Computed values

monoclinic Ta₆Nb₂CN₃ (P2/m, #10), W dopant on a Nb site (W_Nb), on 1 of 4 sublattice sites | DFT (r2SCAN) | substitution energy 1.3 eV
rhombohedral Rb₃K₂CuSb₂ (R3̄m, #166), Ba dopant on a Rb site (Ba_Rb) (next to 3 Cu, 4 K, 4 Rb and 3 Sb), on 1 of 12 sublattice sites | TM (remark: doubtful: it includes the strain energy of another functional's geometry) | substitution energy 0.3 eV